First-principles data

Q: What does r2SCAN+D4 give for Zn3Mg3S2Se2Te2 (No. 1)?
A: The mean electron mass is 0.20 m_e.

Q: What does DFT-HSE06 give for CuHg2GaSeS3 (P1)?
A: The mean electron mass is 0.10 m_e.